Calculations on GaP with HSE06 with spin-orbit coupling where it matters, at 300 K yield a density-of-states mass of the electrons in HSE06 of 1.40 mₑ.

Calculations on Cmce Bi2TeO6(010) on I-4 ZnAl2Se4(001), fit 3 with r2SCAN+rVV10 with HSE06 band edges yield a valence offset (film less substrate) of -1.44 eV and a conduction offset (film less substrate) of -1.70 eV.

With G₀W₀@r2SCAN (with r2SCAN's spin-orbit coupling added), we obtain for NaCdAlF6 in #62 a computed least direct gap by G0W0 with spin-orbit coupling of 9.34 eV and a computed excess of the least direct gap over the band gap by G0W0 with spin-orbit coupling of 0.07 eV.

With r2SCAN+rVV10 with HSE06 band edges, we obtain for R-3 Ba2BiSbO6(10-14)/P63/mmc WSe2(0001), fit 2 a valence offset (film less substrate) of -0.608 eV and a conduction offset (film less substrate) of 0.678 eV.

Calculations on I41/amd Sn(100) on I-42m Cu2ZnGeSe4(001), fit 2 with r2SCAN+rVV10 (remark: this method failed a lab check: work of separation) yield a work of separation of 0.685 J/m².

Calculations on Pm-3m NiAl(110) on Ia-3 In2O3(110) with r2SCAN+rVV10 yield a shortest distance across of 1.76 Å and an interface dipole of 0.892 eV.

Calculations on I4/mmm In(001) on Pm-3m LuMg(100) with r2SCAN+rVV10 yield a work of separation of 2.34 J/m², a shortest distance across of 3.07 Å and a contact potential of 0.863 eV.

Calculations on Ba2GeTe2Se2 in #11 with hybrid DFT (HSE06) yield a computed least direct gap of 1.57 eV and a computed band gap with spin-orbit coupling of 1.41 eV.

Calculations on I4/mcm Nb5Ge3(110) on Ima2 Ca2Al2O5(010) with r2SCAN+rVV10 (remark: this method failed a lab check: work of separation) yield a work of separation of 2.25 J/m².

With r2SCAN+rVV10, we obtain for Fm-3m Ag(110) on Pmn21 AgCu2PS4(010) a shortest distance across of 2.49 Å and an interface dipole of -0.427 eV.

Calculations on F-43m InSb(110)/F-43m YNiBi(110) with r2SCAN+rVV10 with HSE06 band edges yield a valence offset (film less substrate) of -0.538 eV and a conduction offset (film less substrate) of -0.668 eV.

With r2SCAN+rVV10 with HSE06 band edges, we obtain for I4/mmm Ba2SnO4(001) on Pnma SrZrO3(010) a valence offset (film less substrate) of 0.0531 eV and a conduction offset (film less substrate) of -0.829 eV.